Simulation summary

With rVV10, we obtain for SSe3TaW [P3m1, No. 156] a density of states within about 0.4 eV of the Fermi level of 0.359 states/eV per atom.

Calculations on S substituting for Br (site 1 of 2) in Ru2Cl3Br3 [Amm2] (16.7% S) with r2SCAN+rVV10 (remark: doubtful: the average over energy may be far from the value at the Fermi level itself, and can even change the other way) yield a density of states within about 0.4 eV of the Fermi level of 0.619 states/eV per atom.

Calculations on Ta substituting for Sc in B2 ScAl [Pm-3m] (1 in 16) with DFT (LDA) yield a density of states within about 0.4 eV of the Fermi level of 0.592 states/eV per atom.

With revPBE, we obtain for Ge substituting for Si (next to 6 Mn and 3 Ta) in TaMnSi [P31m] (1 in 9) a density of states within about 0.4 eV of the Fermi level of 0.678 states/eV per atom, a spin polarisation near the Fermi level of 16.08 %, a net spin moment of the cell of 5.742 μB and a largest spin moment on one atom of 0.798 μB.

Calculations on ZrHf2C2N [C2] with DFT-PBE yield a density of states within about 0.4 eV of the Fermi level of 0.198 states/eV per atom and an energy of mixing from ZrHf2N3 and ZrHf2C3 in the Immm structure of -61.74 meV/atom.

With AM05, we obtain for Mo_V in B6Ta2V [R-3m, No. 166] (1 in 4) a density of states within about 0.4 eV of the Fermi level of 0.405 states/eV per atom.

With DFT-PBE, we obtain for a neutral Pt interstitial in Pt [R-3m] (under +2.4% of biaxial strain in the (111) plane, 27-atom cell) a density of states within about 0.4 eV of the Fermi level of 1.352 states/eV per atom.

Calculations on Cr_Si^{×} in A15 trichromium silicide (32-atom cell) with DFT-r2SCAN yield a density of states within about 0.4 eV of the Fermi level of 0.729 states/eV per atom.

With DFT-PBEsol, we obtain for CaLa [Pm-3m, No. 221] a density of states within about 0.4 eV of the Fermi level of 1.461 states/eV per atom, a shear modulus (Hill average) of 15.33 GPa, a Young's modulus (Hill average) of 38.22 GPa, an elastic constant C11 of 33.67 GPa, an elastic constant C12 of 20.89 GPa and an elastic constant C44 of 27.15 GPa.

Calculations on B2NAs [P1] with PBE+D3(BJ) (remark: doubtful: it relaxed to a cell whose proportions differ from the given one's by over 8%) yield a density of states within about 0.4 eV of the Fermi level of 0.178 states/eV per atom.

With DFT-PBEsol, we obtain for V_Ge^{×} in GePdPt3Si3 [Pm, No. 6] (32-atom cell) a density of states within about 0.4 eV of the Fermi level of 0.250 states/eV per atom.

With DFT-PBE, we obtain for Mg_Al in AlAs2Ga3N2 [P3m1, No. 156] (1 in 4) a density of states within about 0.4 eV of the Fermi level of 0.164 states/eV per atom.

With DFT-r2SCAN, we obtain for Ti5NbN6 [C2/m] a density of states within about 0.4 eV of the Fermi level of 0.414 states/eV per atom.

Calculations on Cd_Al (site 2 of 3) in Al5W [P6322, No. 182] (1 in 30) with DFT-r2SCAN yield a density of states within about 0.4 eV of the Fermi level of 0.171 states/eV per atom.

Calculations on GeSi3 [R-3m, No. 166] with r2SCAN+D3(BJ) yield a density of states within about 0.4 eV of the Fermi level of 0.439 states/eV per atom.

With DFT-PBEsol, we obtain for S_N (next to 2 Nb and 4 Ta) in CN2Nb2Ta [I4mm, No. 107] (1 in 10) a density of states within about 0.4 eV of the Fermi level of 0.388 states/eV per atom.